Simulation summary

Crystal  Symmetry  System  Functional  Mean density of states in a window of roughly ±0.4 eV centred on EF [states/eV per atom]
Co3 Ni2 Si10  #12  neutral Si vacancy (site 3 of 5), supercell size: 45 atoms  GGA-PBEsol  0.297